Computed values

| Formula | Space group | Theory | Calculated VBM–CBM gap [eV] |
|---|---|---|---|
| Pd5Zn | P4/mmm | vdW-DF3-opt1 | 0.00 |
| C4H12AuN2O6 | C2/c, monoclinic | HSEsol | 0.00 |